Simulation summary

1. ordered Ge1.5Si1.5N4 in P-6, point defect Ga(Si), 1 in every 6 substituted: PBEsol (remark: doubtful) total spin magnetic moment of the cell 0.077 Bohr magnetons, max. atomic spin moment ms 0.055 Bohr magnetons